Calculated properties

We ran SevenNet-l3i5 (machine-learned potential) on cobalt on the osmium site in Os2ThSi2 (space group I4/mmm) (1 out of 10) and found that its energy of substitution is -0.10 eV.
When strontium on the rubidium site in RbO3Cl (space group R3m) (25% Sr-doped) is calculated with LDA, the net spin magnetization integrated over the cell is 0.994 Bohr magnetons and the highest spin moment of any atom is 0.157 Bohr magnetons.
We ran PBE on a neutral indium vacancy defect in InTaSe2 (space group P3m1) (relative to the pure elements, supercell of 36 atoms) (remark: doubtful: it includes the strain energy of another functional's geometry) and found that its formation energy is 0.50 eV.
We ran MS2 on ordered AlP0.75As0.25 (space group Amm2) and found that its formation energy per atom is -0.71 eV per atom.
When a 2D form of BiSbTe3 is calculated with PBEsol, the a-axis length is 4.287 Å, the length of lattice vector b is 7.441 Å, the mean NN distance is 3.037 Å, the height difference Δz between the highest and lowest atoms is 7.428 Å and the average distance between Te and its 3 nearest neighbours is 3.057 Å.
When bromine on the selenium site (site 1 of 4) in a sheet of ordered Hf0.75Ti0.25Se2 (1 out of 24) is calculated with PBEsol, the vacuum work function is 5.09 eV.
We ran PBEsol on the (110) surface plane of La3PTe2 (space group I4/mmm) (12.7 Å slab) (remark: doubtful) and found that its DOS at the Fermi level is 0.374 states/eV per atom.
When carbon on the nitrogen site (next to 3 Si) in ordered Ge1.5Si1.5N4 (space group P-6) (1 out of 16) is calculated with SCAN, the net spin magnetization integrated over the cell is 1 Bohr magnetons and the highest spin moment of any atom is 0.396 Bohr magnetons.
When a 2D form of Bi2Sb4TeSe8 is calculated with r2SCAN, the formation energy per atom is -0.27 eV per atom.
We ran PET-OMAD-S (machine-learned potential) on Ta2NbCN2 (space group Amm2) and found that its bulk modulus is 287 GPa.
When arsenic on the germanium site (site 1 of 3) in ordered Si0.5Ge0.375Sn0.125 (space group P3m1) (1 out of 12) is calculated with r2SCAN, the a-axis length is 3.998 Å, the c-axis length is 13.12 Å, the average bond length at the dopant site (4 nearest neighbors) is 2.486 Å and the ΔV/V (per-atom volumes) is 0.152 %.
We ran optB88-vdW on a 2D form of GeSb2Te4 (GST-124) (space group R3m) (1-layer slab) (remark: doubtful) and found that its VBM depth below vacuum is 4.78 eV.
We ran PET-OMat-S (machine-learned potential) on NbVC2 (space group P-6m2) and found that its bulk modulus is 292 GPa.
We ran PBEsol on the (100) surface of InAl4P3As2 (space group Imm2) (4.0 Å film) and found that its CBM depth below vacuum is 3.80 eV.
We ran revPBE on the (100) surface of Mn2HgS3 (space group Imm2) (6.1 Å film) and found that its highest spin moment of any atom is 4.554 Bohr magnetons.
We ran SevenNet-l3i5 (machine-learned potential) on ordered Al0.25In0.75N (space group P-43m) and found that its modulus of rigidity (Hill average) is 59.73 GPa, its Hill Young's modulus E_H is 157.3 GPa, its mixing energy relative to InN and AlN in the F-43m structure is 29.79 meV/atom, its ν_H is 0.317, its estimated Vickers hardness (empirical correlation) is 9.019 GPa and its speed of sound (longitudinal, polycrystalline) is 6.043 km s⁻¹.